First-principles data

r2SCAN on r2SCAN+rVV10 geometries run on bare β-Si3N4(0001), N atom (bonded to 2 C and Zr, and to Si of the surface; one of 3 alike) of intact adsorbed ZrCp(NMe2)3, coverage 0.67 per nm² (remark: the surface is metastable, as it has a lower form; partly dissociated, with a bond stretched by over 18%) finished: ground-state Bader charge of N = -1.51 e, q_Bader(N) with the core hole (hole charge included) = -1.32 e, Bader electrons gained by the adsorbate upon core-hole creation (overestimates the charge transfer) = 0.23, spread of initial-state N 1s binding-energy shifts over like sites (maximum minus minimum) = 0.13 eV
r2SCAN on r2SCAN+rVV10 geometries run on clean GaN(10-10), surface N atom (bonded to 3 Ga, and to C of the adsorbate; level with the adsorbate-free surface's top heavy atom; one of 2 alike) beside intact adsorbed hexafluorobutadiene, coverage 1.01 per nm² finished: ground-state Bader charge of N = -1.46 e, q_Bader(N) with the core hole (hole charge included) = -1.28 e